Computed values

Task: estimate the SevenNet-0 (machine-learned potential) result for Ta3NbRe2 (P4/mmm).
Answer: bulk modulus K 234 GPa

Task: estimate the r²SCAN0 result for CsGeSbCl6 (P312) (on the lattice of CsGeSbBr6).
Answer: calculated minimum direct band gap 4.513 eV